DFT results

We ran RPBE on a Pb adatom on Ir(111) (remark: the same calculation in r2SCAN+rVV10 missed its lab check on metal adatoms) and found that its atomic adsorption energy with respect to the isolated atom (negative means binding) is -3.782 eV. We ran r2SCAN+rVV10 on a single molybdenum adatom on aluminum (111) subjected to 1.5% in-plane biaxial compression (remark: this method missed its lab check on metal adatoms; a lower site may have been missed; functionals disagree on its spin) and found that its atomic adsorption energy with respect to the isolated atom (negative means binding) is -2.556 eV. We ran GGA-PBEsol on a Na adatom on Rh(111) (remark: the same calculation in r2SCAN+rVV10 missed its lab check on metal adatoms) and found that its atomic adsorption energy with respect to the isolated atom (negative means binding) is -2.580 eV. We ran GGA-PBEsol on a single W adatom on Ta(110) with Mg in a quarter of its top layer (remark: the same calculation in r2SCAN+rVV10 missed its lab check on metal adatoms; the adatom is metastable, as it's lower once it enters or rearranges the surface; the added element's arrangement is assumed) and found that its atomic adsorption energy with respect to the isolated atom (negative means binding) is -7.121 eV.